Ru solutes at the symmetric Σ3 (111)[1-10] tilt boundary in bcc Mo, sitting substitutionally on Mo positions, solute excess counted as 2.91 solute atoms per nm² | PBEsol + Landauer transport (remark: the same calculation in r2SCAN missed its lab check on pure metals' clean boundaries; may not be converged) | additional specific resistance due to the solute: 0.132 fΩ m² | RA: 0.904 fΩ m² | mean electron reflection probability: 53.1 % | G/A (Landauer): 0.5872 ×10¹⁵ S/m²